{"compound": "barium lead titanium oxide (BaPbTi2O6)", "space_group": "Amm2, orthorhombic", "system": "+0.75% biaxial strain in the (001) plane", "method": "PET-OMAD-S+D3(BJ) (machine-learned potential)", "volume [Å³ per atom]": 12}